Computed values

crystal & system & method & remark & total Bader charge of the atoms that came from the gas (with the products adsorbed) [e] \\
\hline
a-SiO$_2$ surface with OH coverage of 4.1 nm⁻² & etch step (*O)2SiF2 + CF2(g) → (*O)SiF2-CF2-*O (CF2 inserting into the Si-O back bond; once the site has reacted with 1 HF), starting coordination of one Si at the site: 2 F at 1.57, 1.58 Å + 2 O at 1.59, 1.61 Å, scissile bond 1.61 Å, A$_{cell}$ = 1.45 nm² & r²SCAN+rVV10 & one patch of a glass that a learned potential made; one site of one small amorphous model; the surface is metastable, as it has a lower form; charges from the smooth valence density & -0.12 \\